intermetallic FeIrNiAl (space group #47) by PBEsol → mean atomic volume 12 A^3/atom
In4Al3N7 (indium aluminum nitride) (space group #160), lattice parameters set to Sc4Al3N7 values by PBEsol → hole eff. mass (directional harmonic avg.) 0.646 m_e
W2Ru5 (space group R-3m), +2.4% biaxial strain in the (0001) plane by r2SCAN → length of lattice vector a 2.791 Å, unit-cell parameter c 45.93 Å, mass density 14.04 g/cm3, mean NN distance 2.689 Å, shortest W–X distance (X in the first shell) 2.693 Å, maximum distance from W to its first-shell neighbors 2.791 Å
HfSSe7Sn3 (space group #8) by PBEsol → calculated VBM–CBM gap 0.0 eV